Calculated properties

[ωB97M(2) with measured sublimation enthalpies] net reaction RuO4 → Ru + 2 O2 (solid Ru, gas-phase RuO4 and O2) (remark: the same calculation in ωB97M-V missed its lab check): ΔH(298 K) of reaction = 2.53 eV
[ωB97M-V with measured sublimation enthalpies] MoF5(g) + 5/3 (CH3)3CNH2(g) = Mo(s) + 5/3 CH3C(CH2)CH3(g) + 5/6 N2(g) + 5 HF(g) (remark: this method missed its lab check): ΔH(298 K) of reaction = 1.41 eV
[CCSD(T) with measured sublimation enthalpies] Ir deposition reaction IrH(PF3)4 (g) + 1/8 (CH3)3CNH2 (g) → Ir (s) + 4 PF3 (g) + 1/2 CH4 (g) + 1/8 NH3 (g): ΔH(298 K) of reaction = 2.29 eV
[ωB97M(2) with measured sublimation enthalpies] reaction Rh(acac)3(g) + 3/2 BH3(g) → Rh(s) + 3/2 BH2OC(CH3)(CHC(CH3)(O))(g) + 3/2 Hacac(g), Hacac: acetylacetone (enol), acac: acetylacetonate (remark: the same calculation in ωB97M-V missed its lab check): ΔH(298 K) of reaction = -3.24 eV
[CCSD(T) with measured sublimation enthalpies and rev-vdW-DF2's formation energy of the solid] reaction Al(CH3CH(CH2)CH3)3(g) + Ru(EtCp)2(g) → RuAl(s) + 2 cyclo[C(CHCH3)CHCHCHCH](g) + 3/2 CH3CH(CH3)CH3(g) + 3/2 CH3C(CH2)CH3(g) + H2(g): ΔH(298 K) of reaction = 1.54 eV